Within LDA (VWN), Co₆MoTa [P6̄m2] (in the TaMoRh₆ lattice) is found to have a magnetization M of 0.35 μ_B/atom.
Within r2SCAN-L, 1T-VS2 [P-3m1] (+1.2% uniaxial strain along [11-20]) is found to have a magnetization M of 0.32 μ_B/atom.
Within HSE, L12 CrPt3 [Pm-3m] is found to have a magnetization M of 0.78 μ_B/atom. As measured, CrPt3 (Pm-3m) has a saturation moment per atom of 0.545 μB (Cu3Au type, 0 K, ordered state).
Bi3FeO [Pm-3m] was studied in TPSS (remark: not the ground state; doubtful), where its magnetization M equals 0.47 μ_B/atom.